Computed values

oxygen vacancy with incorporated hydrogen near the interface between amorphous Al₂O₃ and the amorphous In₃GaZn₂O₈ beneath it, 2.6 Å into the a-In₃GaZn₂O₈ from interface 1 | r²SCAN (remark: one site in one model; the defect moves or rebonds away from this site; a lower structure may be missing; the passivant doesn't stay bonded at the defect; includes a wider rearrangement of the stack; its depth differs with its charge; not checked against measurements) | E_b(H) at E_F = E_V of a-In₃GaZn₂O₈ (vs. free H atom, E_b > 0 means bound) 4.84 eV | H binding energy with E_F at midgap of a-In₃GaZn₂O₈ (free-atom reference, positive = bound) 4.25 eV | binding energy E_b referenced to an isolated H atom, positive for a bound state, for the Fermi level at the conduction band minimum of amorphous In₃GaZn₂O₈ 3.66 eV